ωB97M-V/SMD//B3LYP-D4 with no outer waters gives the aqueous [Co(CO3)(H2O)4] complex (distorted octahedral, quartet, ligand bound by 2 O; ligand, in any protonation state: carbonate) a Co–ligand Wiberg bond order (O donor) of 0.21, a lowest Wiberg index between cobalt and an aqua ligand of 0.14 and a largest Co–water Wiberg bond order of 0.15.
ωB97M-V/SMD//B3LYP-D4 with no outer waters gives aqueous [Co(NO3)(H2O)5]²⁺ (octahedral, singlet, ligand bound by 1 O; ligand, in any protonation state: nitrate) a Co–ligand Wiberg bond order (O donor) of 0.41, a lowest Wiberg index between cobalt and an aqua ligand of 0.34 and a largest Co–water Wiberg bond order of 0.39.